Calculated properties

Formula; System; Theory; Shortest Ti-Mo distance from the solute [Å]; Ti solute charge from Bader analysis [e]; Hirshfeld-projected local moment on the Ti impurity atom [μB]; Voronoi cell volume of the Ti solute [Å^3]
Ti at the Σ3 (112)[1-10] symmetric tilt grain boundary in bcc Mo; most stable site, one solute atom per 0.73 nm²; DFT (r2SCAN); 2.74; 1.21; 0.00; 16.3